Computed values

Task: estimate the the study of adsorption in HSE06 (starting from r2SCAN's structures) result for CaFeF₅ (102̄) in P2₁/c, #14.
Answer: HSE06 adsorption energy of CO -0.36 eV

Task: estimate the GGA-PBEsol result for Hf3Al3C5 in P63/mmc.
Answer: formation energy per atom -0.61 eV per atom

Task: estimate the r²SCAN result for GdRu2Si in Cmcm (remark: the magnetic order is undecided).
Answer: net magnetic moment μ 0.00 μ_B/atom

Task: estimate the G0W0 with spin-orbit coupling result for GeSi₂Se₆ in Ibam, #72.
Answer: calculated E_g 3.00 eV

Task: estimate the r²SCAN result for Tl₂B₂Se₇ in C2/c, #15.
Answer: compression modulus 20 GPa

Task: estimate the HSE06 result for Al₁₅VW₈O₄₈ in P312, #149 (remark: the magnetic order is undecided).
Answer: largest atomic magnetic moment 1.48 Bohr magnetons and magnetic polarization J 0.03 T

Q: What does GGA-PBEsol give for Ir₂Si in Pnma, #62?
A: The formation energy per atom is -0.51 eV per atom.

Q: What does r²SCAN give for MnCo₃Al₄ in I4/mmm, #139?
A: The compression modulus is 132 GPa.